Crystal	Symmetry	Case	Functional	Result
LaCO	C2/m	-	DFT (r2SCAN)	calculated band gap 3.34 eV
A15 PtV3	Pm-3n	-	SCAN+rVV10	density of states within about 0.4 eV of the Fermi level 1.107 states/eV per atom
Pb7S2Se2Te3	P-1	(110) surface plane, 8.5 Å thick film	hybrid DFT (HSE06)	mean distance to the nearest neighbour 2.819 Å; distance between the film's outermost nuclei 7.750 Å; shortest distance between two atoms 2.714 Å
Ti4Ir3	-	(10-10) film, about 13 Å thick, with Nb for the outermost Ti	HISS	calculated band gap 0.00 eV